Simulation summary

Within r2SCAN+rVV10, C10H18O5 (C2) is found to have a me* (DOS) of 2.1 m₀, an effective density of states at the conduction band edge at 300 K of 7.4e+19 cm^-3, an energy offset of the second conduction band from the first of 0.83 eV, a density-of-states mass md* for holes of 21 m₀, an effective density of states at the valence band edge at 300 K of 2.4e+21 cm^-3 and an energy separation between the two highest valence bands of 0.01 eV.
Within r2SCAN+U, C3Fe2O9 (R3) is found to have a B/G ratio of 1.99, a longitudinal speed of sound of 5.78 km/s, a transverse sound velocity of 3.17 km/s, a mean sound velocity vm of 3.54 km/s, a Debye temperature (ΘD) of 461 K and a theoretical minimum κL of 1.3 W m-1 K-1.